Calculated properties

a Cu3InO2(0001) slab in R-3m (6.5-Å-thick slab) was studied in PBEsol, where its average nearest-neighbour interatomic distance equals 1.914 Å, its distance between the top and bottom atomic planes of the slab equals 4.084 Å and its shortest interatomic contact equals 1.823 Å. Within PBE+D3(BJ), a sheet of HfPt3Se8 in P2/m (1 layer) is found to have an average nearest-neighbour interatomic distance of 2.536 Å, a separation of the outermost nuclei along the surface normal of 3.213 Å, an a of 3.715 Å and a cell parameter along the b axis of 12.45 Å.